DFT results

The etch step (*O)3SiF + HCOOH(g) → (*O)2SiF(OCHO) + *OH (HCOOH breaking the Si-O back bond) on SiO2(101) surface in the α-cristobalite phase with a silanol number of 4.9 OH/nm² (single silanols) (simulation cell of 1.63 nm²) was studied in HSE06-D3(BJ)//r2SCAN+rVV10 with a ωB97M-V cluster correction (remark: r2SCAN+rVV10 missed its lab check on barriers), where its ΔE‡ relative to the adsorbed reactants equals 1.40 eV, its ETS (relative to separated reactants) equals 0.72 eV and its Ea,rev equals 0.10 eV.

Within HSE06-D3(BJ)//r2SCAN+rVV10, the reaction SnCl2(g) + H* → SnHCl2* (insertion in a surface bond) at a surface Si atom on H-passivated Si(110) (in-plane supercell area of 1.25 nm²) (remark: not checked against measurements) is found to have a barrier height ΔE‡ referenced to the adsorbed reactant state of 1.68 eV, an energy of the transition state with respect to the infinitely separated reactants of 0.94 eV, an Ea,rev of 1.60 eV and an overall barrier Eb (biggest climb from any state to a downstream state in the energy diagram) of 1.68 eV.